DFT results

1. a free-standing (110) film of 8 cation layers cut from monoclinic (P21/c) Hf0.5Zr0.5O2, Hf and Zr in alternate planes, 1×2 cell, bare: LDA on r²SCAN+rVV10 geometries (remark: not checked against measurements) surface formation energy (mean of both faces) 1.64 J/m2, total energy relative to the bulk m-phase (P21/c) 488.3 meV per cation, E_rel of the parent crystal (reference: bulk monoclinic P21/c) 0.3 meV per cation, magnitude of the vacuum-level offset between the two faces 0.02 eV
2. Pca2_1 ZrO2 (110) slab in vacuum (8 cation layers), bare 2×1 slab, polar axis along c: one-shot HSE06 on r²SCAN+rVV10 orbitals and geometries (remark: not checked against measurements) surface formation energy (mean of both faces) 1.53 J/m2, total energy relative to the bulk m-phase (P21/c) 506.4 meV per cation, E_rel of the parent crystal (reference: bulk monoclinic P21/c) 62.4 meV per cation
3. Pca2_1 HfO2 (100) slab in vacuum (2 cation layers), polarization along c, fluorine substituted for oxygen 2:1 on both surfaces, 2 O replaced per surface per 25 Å² cell: r²SCAN on r²SCAN+rVV10 geometries (remark: not checked against measurements) surface formation energy (mean of both faces, relative to the crystal and free HF and H2O at 0 K) -1.23 J/m2, relative energy (references: monoclinic P21/c bulk, free HF and free H2O, 0 K) -910.9 meV per cation, E_rel of the parent crystal (reference: bulk monoclinic P21/c) 61.7 meV per cation, magnitude of the vacuum-level offset between the two faces 0.01 eV